Simulation summary

Q: What does r2SCAN give for RbSc15O4 (space group P-6m2)?
A: The enthalpy of formation is -1.22 eV per atom.